At the r2SCAN with independent particles and HSE06's gap level, Ba₃SiO₅ in I4/mcm, #140 (gap: HSE06, wavelength: 589, thickness: 500) shows a polarization-dependent absorption edge shift of 0.12 eV, an absorption coefficient at 589 nm of 0.00 per μm, a theoretical maximum solar cell efficiency for a film 500 nm thick of 0.0 %, a high-frequency dielectric constant ε∞ in the independent-particle approximation of 3.40 and a Vd of 47.1. According to r2SCAN with independent particles and HSE06's gap, Ga₄Sr₃O₉ in P-1, #2 (gap: HSE06, wavelength: 589, thickness: 500) has a polarization-dependent absorption edge shift of 0.20 eV, an absorption coefficient at 589 nm of 0.00 per μm, a theoretical maximum solar cell efficiency for a film 500 nm thick of 0.0 %, a high-frequency dielectric constant ε∞ in the independent-particle approximation of 2.99 and a Vd of 43.5. According to r2SCAN with independent particles and HSE06's gap, Zn₅Se₄S in R3m, #160 has a polarization-dependent absorption edge shift of 0.10 eV and a high-frequency dielectric constant ε∞ in the independent-particle approximation of 5.90. At the r2SCAN+rVV10 with independent particles and HSE06's gap level, alpha-NaSbS₂ (gap: HSE06, wavelength: 589, thickness: 500) shows a polarization-dependent absorption edge shift of 0.70 eV, an absorption coefficient at 589 nm of 4.34 per μm, a theoretical maximum solar cell efficiency for a film 500 nm thick of 23.2 % and a high-frequency dielectric constant ε∞ in the independent-particle approximation of 7.78.